First-principles data

Crystal, System, Method, Remark, "Energy of the oxygen vacancy filling reaction with half a molecule of F2 (defect charge 0 unfilled and +1 filled, Fermi level at the conduction band minimum, negative if favoured) [eV]", "Energy of the oxygen vacancy filling reaction with half a molecule of F2 (defect charge +2 unfilled and +1 filled, Fermi level at the conduction band minimum, negative if favoured) [eV]"
F_O in low-density a-InGaZnO4 (5.53 g/cm³), "original local environment of the O site: 1 Ga at 1.86 Å, 1 Zn at 1.94 Å, 2 In at 2.32 and 2.40 Å", HISS, a learned potential made the glass; not checked against measurements; one site in one model, -4.44, -5.11